Simulation summary

| crystal | system | method | remark | Arrhenius activation energy for reaction from the adsorbed state (400 °C) [eV] | base-10 logarithm of the unimolecular rate constant from the adsorbed state in s⁻¹ at 400 °C | log10 of the reverse rate constant in s⁻¹ at 400 °C | log10 of the reactive uptake coefficient at 400 °C |
|---|---|---|---|---|---|---|---|
| amorphous Si3N4 with 4.3 NH2 and 4.3 NH per nm² | reaction [C3H4F3S]* + MoCl5 → Cl* + [C3H4F3S]MoCl4 at a full inhibitor layer of CF3C2H4SH (bound by CF3C2H4SH + NH2* → C3H4SF3* + NH3; 3.4 per nm²), 1.16 nm² cell, gas at 10 Pa | transition-state theory on HSE06-D3(BJ)//r2SCAN+rVV10 | not checked against measurements; an unconfirmed saddle; its edge-sharing tetrahedra may be unusually reactive; one patch of a glass that a learned potential made; the slab has a lower form; with estimated vibrations | 1.31 | 0.9 | -1.0 | -12.3 |